Zr2Hf3Ir (R-3m) by mBEEF -> formation energy -0.42 eV/atom
Ir₂Ru₄NbTa (I4/mmm) by SevenNet-0 (machine-learned potential) -> formation energy -0.38 eV/atom
Ag4CuAu3As4 (I-42m) by MS-B86bl (remark: doubtful: it includes the strain energy of another functional's geometry) -> formation energy 0.10 eV/atom
Ga3AlN2P2 (Cmm2) by DFT-PBEsol -> formation energy -0.38 eV/atom
Hf2ReS3Te3 (P3m1) by vdW-DF-cx (remark: doubtful: it includes the strain energy of another functional's geometry) -> formation energy -0.80 eV/atom
PdCuAsS (P4/nmm) by MACE-MPA-0 (machine-learned potential) -> formation energy -0.10 eV/atom
zinc orthotitanate (Pbam) by MS1 (remark: doubtful: it includes the strain energy of another functional's geometry) -> formation energy -2.14 eV/atom [lab value: Zn2TiO4 (spinel, Fd-3m): formation enthalpy = -1652.1 kJ/mol (298.15 K)]
AlBiO4 (P3121) by DFT-PBEsol -> formation energy -1.51 eV/atom
Cd₂MgS₃ (Immm) by DFT (LDA) -> formation energy -0.90 eV/atom
Ga₂CuAuO₄ (P6̄m2) by WC -> formation energy -1.30 eV/atom
Ba2SrNBi (P4/mmm) by DFT-PBEsol -> formation energy -0.86 eV/atom
W₂ZrSSe₅ (P3m1) by DFT (LDA) (remark: doubtful: it includes the strain energy of another functional's geometry) -> formation energy -0.67 eV/atom
Pd₄Te₃Se₅ (P3m1) by r2SCAN+SOC -> formation energy -0.32 eV/atom
V₃NbC₄ (Pm3̄m) by DFT-r2SCAN -> formation energy -0.55 eV/atom
InCaCl₃ (Cmcm) by DFT-r2SCAN -> formation energy -2.04 eV/atom
CuAgC₂ (C2/m) by AM05 (remark: doubtful: it includes the strain energy of another functional's geometry) -> formation energy 1.85 eV/atom
AlB3N3As (R3m) by MACE-MPA-0 (machine-learned potential) -> formation energy -0.45 eV/atom
AlAgPdHf (F4̄3m) by PET-OMAD-S (machine-learned potential) -> formation energy -0.49 eV/atom
Mg₅SrN₂Sb₂ (I4/mmm) by rSCAN (remark: doubtful: it includes the strain energy of another functional's geometry) -> formation energy -0.76 eV/atom
MgAg₂SiTe₄ (I4̄2m) by DFT-HSE06 -> formation energy -0.38 eV/atom
IrYP (P6̄2m) by DFT-r2SCAN -> formation energy -1.24 eV/atom
NiLa₂Ge₃ (Pmm2) by r2SCAN+rVV10 -> formation energy -0.86 eV/atom
Li₂KCsSe₂ (P4mm) by DFT-PBEsol -> formation energy -1.20 eV/atom
CdHgO2 (Pmmn) by rVV10 -> formation energy -0.74 eV/atom
PtPdSr₂Sb₂ (Pc) by r2SCAN+D3(BJ)-ATM -> formation energy -1.06 eV/atom
Sr₄GeTeI₂ (P2/m) by r2SCAN+D3(BJ) (remark: doubtful: it includes the strain energy of another functional's geometry) -> formation energy -1.62 eV/atom
Cd4BeTe5 (R3m) by MACE-MPA-0+D3(BJ) (machine-learned potential) -> formation energy -0.28 eV/atom
Sr₂BaS₃ (Immm) by PET-OMat-S (machine-learned potential) -> formation energy -2.12 eV/atom
PdRh₂Zr (P4/mmm) by LAK -> formation energy -0.66 eV/atom
Na₂RbCsS₂ (P4mm) by DFT-r2SCAN -> formation energy -1.29 eV/atom
YSc₂ (I4/mmm) by OFR2 -> formation energy 0.07 eV/atom
Mo₂VTi₂ (R3̄m) by DFT (LDA) (remark: doubtful: it includes the strain energy of another functional's geometry) -> formation energy -0.07 eV/atom